Simulation summary

formula & space group & system & functional & remark & result \\
\hline
a 6-atom Fe cluster on bare monoclinic HfO2(-111) & - & lowest form found, unreacted with the surface & HSE06+D3(BJ)//r2SCAN+rVV10 & the same calculation in r2SCAN+rVV10 missed its lab check; the program warned about an electronic state & binding energy per atom relative to free atoms (positive = bound) 2.40 eV; energy cost of dividing into two surface-bound clusters with 4 and 2 atoms 1.72 eV \\
anatase TiO$_2$:Al,Mo (2 Al and 1 Mo at Ti sites, 8-formula-unit cell) & - & minimum-energy arrangement among those tried, cell and ions relaxed to zero stress, Cm, a ≤ b along the undistorted anatase axes, single-domain state, fixed cell, 0 K & r2SCAN+rVV10 with PBEsol's Born charges and ε∞ & this method missed its lab check & average total (electronic + ionic) dielectric constant 32.2; static dielectric tensor component ε$_{aa}$ 34.4; b-axis static k value 38.7; zero-frequency relative permittivity for E ∥ c 23.5 \\
CH$_3$NHCH* → CH$_3$NHC* + H* on Rh(111) & - & - & harmonic transition-state theory on rev-vdW-DF2 & this method missed its lab check on barriers & log10 of the forward rate coefficient in s⁻¹ at 200 °C 9.8; log10 of the forward rate coefficient in s⁻¹ at 300 °C 10.6; log10 of the forward rate coefficient in s⁻¹ at 400 °C 11.1; log10 of the site-normalized backward rate constant in s⁻¹ at unit coverages, 300 °C 3.9 \\
N$_2$ adsorbate on the clean (0001) surface of ruthenium & - & molecular adsorption, coverage 0.99 nm⁻² & r2SCAN+rVV10 & - & net Bader charge of the adsorbate -0.23 e; adsorbate-induced work-function shift, Δφ 0.01 eV \\
InGaZnO$_4$ in a low-density amorphous state at 5.53 g/cm³ & - & O atom (bonded to 1 In and 2 Ga; 2.86 Å from the defect) at interstitial H (charge +1; as a hydroxyl; nearest metals Ga at 2.4 Å, Ga at 2.5 Å, In at 2.7 Å, Ga at 2.8 Å and In at 3.5 Å) & LAK on r2SCAN geometries & such values missed their lab check; a learned potential made the glass & C_Q (e²qQ/h) of ¹⁷O 5.13 MHz \\
clean Si(001)-2×1 & - & band of the bend of GeH bonded to Ge and two Si (2 modes per cell) at the reacting site after the step SiH2Cl2(g) → SiHCl2* + H* (at the two atoms of one dimer (bare Ge and bare Ge)), 2.4 nm² cell & rev-vdW-DF2 & not checked against measurements; the product may have lower forms & IR band intensity per simulation cell (electric field along the surface normal) 0.1 km/mol \\
gas-phase dissociative electron attachment e⁻ + SnMe2Br → SnMe2⁻ + Br & - & - & PBE0-D3(BJ)//ωB97X-D3(BJ) & not checked against measurements & thermochemical threshold at 0 K 1.78 eV \\
gaseous W(O)Me2 & - & name: dimethyloxotungsten & r2SCAN-D4//ωB97X-D3(BJ) & a ground state's spin is unsure & singlet–triplet splitting ΔE$_{ST}$ (singlet minus triplet, no ZPE) 0.15 eV \\
0.5 ML O(3-fold hollow)/Mo(110)-(2×1) & - & Si atom (in C2H8NSi; bonded to 2 H and N, and to O of the surface) of reacted SiH3(NMe2) (split into C2H8NSi (on Mo and O) and H (on Mo)), at a coverage of 0.89/nm² & RPBE ΔSCF on r2SCAN+rVV10 geometries & its lab check passed, but had no case like this; other products may be lower & Si 2p3/2 core-electron binding energy (CEBE) from E$_F$ on a scale anchored to one measured line 101.76 eV \\
bare NiSi(010), in the setting Pnma, whose b is the shortest axis & - & Cl atom (bonded to Zr, and to 2 Ni of the surface) of intact adsorbed ZrCl4, coverage 0.89 per nm² & PBEsol ΔSCF on r2SCAN+rVV10 geometries & its lab check passed, but had no case like this; the thin slab distorts; the surface is metastable, as it has a lower form; a bond of the surface opens & Cl 2p3/2 core-electron binding energy (CEBE) from E$_F$ on a scale anchored to one measured line 199.28 eV \\
AlN(10-10), with one OH on each top Al and one H on each top N, after adsorbing 6.5 HCl per nm² & - & 0.93 nm² surface cell & r2SCAN+rVV10 & a rebuilt layer, which a real surface needn't reach; the starting surface has a lower form & average Bader charge on added H atoms coordinated to 1 N 0.47 e; average H–N bond length of added H bonded to 1 N 1.028 Å \\
Ta (elemental tantalum) & Im$\bar{3}$m, No. 229 & isolated [111] nanowire with a diameter of 0.57 nm, made, periodic cell containing 4 atoms & RPBE on rescaled r2SCAN geometries & this method missed its lab check on elements' work functions; partly reconstructed from the ideal cut & WF 3.74 eV \\
HfZrO$_4$ (hafnium zirconate) & Pc, No. 7 & complex formed by the O self-interstitial and the O self-interstitial (O$_{\mathrm{i}}$–O$_{\mathrm{i}}$), polar orthorhombic phase, Hf and Zr in alternate (001) planes, charge -1, spin 1/2, about C1 symmetry, nucleus: Hf with 8 O at 2.03 to 2.31 Å, 4.31 Å from the atom with the most spin & HSE06 hybrid DFT & this charge is never the stable one; the isotropic part lacks core polarization & ¹⁷⁷Hf principal hyperfine coupling constant (smallest in magnitude) 5.44 MHz; ¹⁷⁷Hf principal hyperfine coupling constant (middle by magnitude) 5.53 MHz; largest-magnitude principal value of the ¹⁷⁷Hf hyperfine tensor 17.2 MHz \\
surface of dried amorphous SiO$_2$, with exposed Si atoms under strain and 1.4 free OH per square nanometre & - & Xe atom (in FXe; bonded to F, and to O of the surface) of reacted XeF2 (split into FXe (on O) and F (on Si)), at a coverage of 0.69/nm² & HSE06 ΔSCF on r2SCAN+rVV10 geometries & not checked against measurements; one small patch, and a learned potential made the glass; the surface is metastable, as it has a lower form; other products may be lower; less sure, as electrons probably drifted into a level that the hole pulls down & Xe 3d5/2 BE shift from Xe with 2 bonded F neighbors in XeF$_2$ vapor -1.22 eV \\
rhombohedral germanium(II) telluride & - & Cr in an interstitial position (Cr$_{\mathrm{i}}$) & HSE06 hybrid DFT & - & nearest-neighbor Cr-Te distance (charge state +2) 2.72 Å; nearest-neighbor Cr-Te distance (charge state +1) 2.73 Å; nearest-neighbor Cr-Te distance (charge state 0) 2.73 Å \\
fully strained Al$_{0.25}$Ga$_{0.75}$N on (0001) GaN & - & Ga atom (bonded to 1 H at 1.83 Å and 4 N at 1.98 to 2.03 Å; bonded to the added H; 6.1 Å into the Al0.25Ga0.75N from the interface at the N face (000-1) of GaN) at interstitial H (charge -1; 5.4 Å into the Al0.25Ga0.75N from the interface at the N face (000-1) of GaN) in a stack & HSE06 ΔSCF & atoms' shifts narrowly missed their lab check; one small model of the interface; the alloy is an ordered stand-in & defect-induced shift in the Ga 2p binding energy of the same atom -0.72 eV \\
wurtzite-type ZnO with sodium substituted on 8.33% and aluminum on 8.33% of the cation sites & - & no applied stress, one SQS realization with cell contents Zn$_{40}$Na$_4$Al$_4$O$_{48}$ & r2SCAN+rVV10 & - & volume per cation site 23.58 Å^3; c/a ratio 1.605; u$_{avg}$ (wurtzite internal parameter) 0.3819 \\
gas-phase dissociative ionization e⁻ + Ir(MeCp)2 → Ir(MeCp) + MeCp⁺ + 2 e⁻ & - & - & PBE0-D3(BJ)//ωB97X-D3(BJ) & not checked against measurements; a ground state's spin is unsure & thermochemical threshold at 0 K 12.51 eV \\
surface reaction CH$_3$N(CH$_2$)CH$_3$_ads → CH$_3$N(CH$_2$)CH$_2$_ads + H_ads on Al$_3$Sc(111), Al/Sc termination & - & - & rev-vdW-DF2 & not checked against measurements & reaction energy at infinite separation of the adsorbed species -0.12 eV \\
reaction TiCl4(g) + 13/3 Al(CH3)3(g) + 13/2 H2(g) → Al3Ti(s) + 4/3 AlCl3(g) + 13 CH4(g) & - & - & r2SCAN+rVV10//rev-vdW-DF2 & this method missed its lab check, putting depositions too far uphill & electronic energy change of the reaction, ΔE -10.33 eV; reaction free energy at 200 °C with each gas at 1 bar -9.44 eV; reaction free energy at 300 °C with each gas at 1 bar -9.47 eV; reaction free energy at 400 °C with each gas at 1 bar -9.47 eV \\
N vacancy near the interface of Si$_3$N$_4$ on polar GaN surfaces & - & 1.4 Å into GaN from interface 1, Ga-face GaN (0001) / Si$_3$N$_4$, 4-fold Ga coordination & HSE06 hybrid DFT & one site in one model; this method missed its lab check & effective U for charge state +2 -0.17 eV; effective U for charge state +1 2.66 eV; effective U for charge state 0 0.18 eV \\
O vacancy near the amorphous HfO$_2$/amorphous Al$_2$O$_3$ interface & - & layer: amorphous HfO$_2$, distance from interface 2: 3.0 Å, bonded atoms: 2 Hf & TASK & one site in one model; a lower structure may be missing; the same calculation in HSE06 missed its lab check & thermodynamic transition level ε(+2/+1) relative to the valence band maximum of amorphous HfO$_2$ 3.35 eV \\
Co & P63/mmc & free-standing 0.93 nm diameter [10-10] nanowire, 28 atoms per repeat & DFT (PBEsol) & - & maximum atomic magnetic moment 1.88 Bohr magnetons; algebraically smallest magnetic moment on any atom (largest moment defined as positive) 1.61 Bohr magnetons; summed site magnetic moments Σm_i per 28-atom cell 48.04 Bohr magnetons \\
freestanding (011)-oriented ZrO$_2$ thin film 6 cation layers thick, cut from the ferroelectric orthorhombic Pca2_1 phase & - & polarization along the c axis, (1×2) surface cell, 1 O²⁻ added to the positive side and 1 removed from the negative side per 76 Å² & r2SCAN on r2SCAN+rVV10 geometries & not checked against measurements; rough, as the bare film leaves this phase & energy change ΔE on adding charges to the faces of the bare film, per pair (negative if exothermic) 2.762 eV \\